When a hafnium-on-aluminum antisite (HfAl) in tetragonal Al3 Hf1 (space group I4/mmm) (site of multiplicity 4 and symmetry -4m2, D022 structure) is calculated with r2SCAN + dilute-defect thermodynamics with r2SCAN vibrations (remark: not checked against measurements), the lg c_d at thermal equilibrium, 400 °C, stoichiometric material, c_d per lattice site is -11.1, the base-10 logarithm of the equilibrium number of defects per lattice site at 400 °C in off-stoichiometric material with 0.2 at.% excess aluminum is -24.2 and the base-10 logarithm of the equilibrium number of defects per lattice site at 400 °C in off-stoichiometric material with 0.2 at.% excess hafnium is -5.7.

When Hf0.5Zr0.5O2:Sc (6.25 cat%) in the monoclinic P21/c phase with compensating V_O on 1.56% of sites (stress-free, one quasi-random Hf15Zr15Sc2O63 cell) is calculated with HSE06 on r2SCAN+rVV10 geometries (remark: not checked against measurements), the top of the occupied states relative to that of the polar Pca2_1 phase, anion-aligned is 0.02 eV and the anion-aligned conduction band edge, with the polar Pca21 phase's conduction band edge as zero is 0.04 eV.

When an In atom (with a share of the trapped electrons; neighbours O at 2.16, 2.18, 2.19, 2.23 and 2.65 Å; nearest metal In at 2.83 Å; 5.0 Å from the defect) at interstitial H (charge -1; as a hydroxyl; nearest metals Zn at 2.3 Å, In at 2.6 Å, In at 2.7 Å, In at 3.0 Å and In at 3.0 Å) in amorphous InGaZnO_x (In/Ga/Zn molar ratio 2/1/1) is calculated with r2SCAN (remark: not checked against measurements; a learned potential made the glass; it may ionize in a larger cell; metals trap two of the electrons, and in HSE06 such forms are almost never as stable as charge +1; without the cell's charged background, about 0.2 eV higher per unit of positive charge; with the core hole its sign may differ), the initial-state In 1s core-level binding energy shift relative to the In average in the defect-free film is -0.15 eV and the In 1s BE shift (initial state only, same atom, defective minus pristine) is -0.25 eV.

When aluminum and molybdenum co-doped tetragonal-phase ZrO2 (P42/nmc), at 12.5% and 6.25% of cation sites, respectively (stress-free, one quasi-random Zr26Al4Mo2O64 cell) is calculated with r2SCAN (remark: not checked against measurements; the tetragonal cell is distorted, and is tetragonal only on average), the ε_∞ (mean) is 4.97.

When carbon incorporated on the silicon sublattice (CSi) in sinoite (Si2ON2) is calculated with r2SCAN, the d_NN(C–O) at q = -2 is 1.43 Å and the off-centre displacement of the C atom at charge -2 is 1.03 Å.

When a hydroxyl's O at interstitial H (charge +1) in amorphous GaZnO_x (Ga/Zn = 1/5) is calculated with r2SCAN (remark: such values missed their lab check; a learned potential made the glass; some sites include a lasting rearrangement of the glass), the average absolute ¹⁷O quadrupole coupling constant C_Q for 8 sites is 5.81 MHz, the smallest magnitude of C_Q = e²qQ/h for ¹⁷O among 8 sites is 4.32 MHz, the largest absolute ¹⁷O quadrupole coupling constant C_Q among 8 sites is 6.68 MHz and the SD (1σ) of abs(C_Q) for ¹⁷O over 8 sites is 0.98 MHz.

When the gas-phase dissociative electron attachment e⁻ + InMeEt → InMe⁻ + C2H5 is calculated with r2SCAN-D4//ωB97X-D3(BJ) (remark: not checked against measurements), the thermochemical threshold at 0 K is 0.54 eV.

We ran transition-state theory on r2SCAN+rVV10 on the etch step (*Ge)3GeF + HF(g) + H2O(g) → (*Ge)2GeF2 + *GeH + H2O(g) (HF breaking the Ge-Ge back bond, with H2O as the proton's relay) on Ge(111), with one H on each top Ge atom (1.25 nm² cell) (remark: this method missed its lab check on barriers) and found that its log10 k (k in s⁻¹, reaction from the adsorbed state, 25 °C) is -23.6, its log10 k (k in s⁻¹, reaction from the adsorbed state, 250 °C) is -8.7 and its log10 k (k in s⁻¹, reaction from the adsorbed state, 600 °C) is -0.7.